With HSE06 ΔSCF on r2SCAN+rVV10 geometries, we obtain for a Si atom (in H5Si2; bonded to 3 H and Si) of reacted Si2H6 (split into H5Si2 (on O) and H (on Si)) on SiO2 (amorphous, dried, strained and exposed Si, free OH: 1.4/nm²) (0.69 nm⁻² coverage) (remark: its lab check passed, but had no case like this; one small patch, and a learned potential made the glass; the surface is metastable, as it has a lower form; other products may be lower) a core-level Si 2p3/2 binding energy (from the vacuum level of the adsorbate-free surface, calibrated to one measured line) of 105.85 eV and a core-level Si 2p3/2 binding-energy shift (relative to the substrate's own line) of -3.00 eV.
With optB86b-vdW on r2SCAN geometries, we obtain for Ru on N's site in TiTaN2 (I41/amd) (an ordered alloy) (remark: not checked against measurements) a solution energy (against bulk Ru and N2) of 7.13 eV.
Calculations on H_{i}-N_{i} in wurtzite GaN (P63mc) (charge +1, spin 1/2, about C1 symmetry, nucleus: N with 1 N at 1.34 Å and 2 Ga at 1.91 to 1.92 Å, part of the defect and with the most spin) with HSE06 yield a principal ¹⁴N hyperfine value (smallest in size) of -4.44 MHz, a principal ¹⁴N hyperfine value (middle in size) of -6.08 MHz, a principal ¹⁴N hyperfine value (largest in size) of 98.5 MHz and a core-polarization part of the isotropic ¹⁴N hyperfine coupling of -34.5 MHz.
With r2SCAN+rVV10, we obtain for the reaction N-H* + TiCl4 → N-TiCl3* + HCl (first ligand exchange) on TiN(111), with a full layer of NH in the places of the next N (in-plane supercell area 0.93 nm²) a zero-point correction to the activation barrier (from the adsorbed state) of -0.14 eV, a zero-point correction to the transition-state energy (relative to the separated reactants) of -0.15 eV, a zero-point correction to the adsorption energy before reaction of -0.01 eV and a zero-point correction to the reaction energy (from the separated reactants to the separated products) of -0.12 eV.
Calculations on 2,2,6,6-tetramethyl-3,5-heptanedione (enol) adsorbed on bare Ru(0001) (1.57 nm² cell) with optB88-vdW//r2SCAN+rVV10 (remark: not checked against measurements) yield a molecular adsorption energy (negative if bound) of -1.85 eV.
Calculations on Al/Co-terminated CoAl(110) with adsorbed Al(CH2CHCH2)I2 with rev-vdW-DF2 (remark: an adsorbate has partly split; close to its periodic image, so may depend on the cell's size; some starts fell apart, so it may be short-lived) yield a shortest bond from adsorbate Al to surface Co of 2.37 Å, a shortest bond from adsorbate Al to surface Al of 2.54 Å, a shortest bond from adsorbate C to surface Co of 2.01 Å, a shortest bond from adsorbate C to surface Al of 2.43 Å, a shortest bond from adsorbate H to surface Co of 1.77 Å and a shortest bond from adsorbate I to surface Co of 2.62 Å.
With HSE06 ΔSCF, we obtain for a Hf atom (bonded to 7 O at 2.03 to 2.23 Å; 6.4 Å into the orthorhombic Hf0.5Zr0.5O2 from the interface) in a stack of amorphous SiO2 with an orthorhombic Hf0.5Zr0.5O2(100) overlayer (remark: atoms' shifts narrowly missed their lab check; one small model of the interface; the alloy is an ordered stand-in; the frozen core made Hf's shifts 21% too large in test molecules) a core-level Hf 4f binding-energy shift (relative to the mean line inside the orthorhombic Hf0.5Zr0.5O2) of 0.04 eV.
Calculations on an O atom (bonded to Mo, and to Al and 2 Ru of the surface) of intact adsorbed MoOCl4 on clean (110) surface of RuAl (1.00 nm⁻² coverage) with RPBE ΔSCF on r2SCAN+rVV10 geometries (remark: not checked against measurements; at best metastable, as a reacted form is lower) yield a core-level O 1s binding-energy shift (relative to O bonded to Mo in gaseous MoOCl4, after adding the adsorbate-free surface's work function) of -3.18 eV.
With rev-vdW-DF2, we obtain for atomic H on the Ni/Si-terminated NiSi(010) surface (axes b < a < c, 1.7 H atoms/nm², most stable site) a largest displacement of a host atom of 0.09 Å and a strain energy of the host lattice of 0.07 eV.
Calculations on perovskite SrTiO3 ((001) film at +1% biaxial strain, space group Ima2, pseudocubic axes a ≤ b, single domain at 0 K and fixed strain) with r2SCAN+rVV10 with PBEsol's Born charges and ε∞ (remark: this method missed its lab check; the cell is polar, so this may be a frozen ferroelectric's response; omits the quantum motion that keeps real SrTiO3 non-polar) yield a mean static permittivity of 157, a static permittivity normal to the film of 204, a static permittivity along a of 134, a static permittivity along b of 134 and a static permittivity along c of 204.
With r2SCAN, we obtain for an O atom (bonded to 2 In and 2 Zn; 2.45 Å from the defect) at an O vacancy holding one H (charge -1; as H on metal; the missing O was bonded to 1 In and 3 Zn; nearest metals In at 1.4 Å, Zn at 1.8 Å, Zn at 2.1 Å, Zn at 2.7 Å and Zn at 3.3 Å) in In-Zn-O in the amorphous phase (In:Zn at. ratio 1:3) (remark: such values missed their lab check; a learned potential made the glass; it may ionize in a larger cell; metals trap two of the electrons, and in HSE06 such forms are almost never as stable as charge +1; the sign means little, as η is near 1) a quadrupole coupling C_Q of ¹⁷O of 1.58 MHz and a field-gradient asymmetry η of 1.
Calculations on polar orthorhombic (Pca21) ZrO2 with Ni on 9.38% of the cation sites and compensating vacancies on 4.69% of the O sites (stress-free, one quasi-random Zr29Ni3O61 cell, uniform polarization reversal with oxygen crossing the cation planes, through Pbcm) with r2SCAN (remark: the same calculation in r2SCAN+rVV10 missed its lab check; real films switch at far lower fields) yield an intrinsic coercive field from the path's steepest slope (forward) of 15.5 MV/cm and an intrinsic coercive field from the path's steepest slope (backward) of 11.4 MV/cm.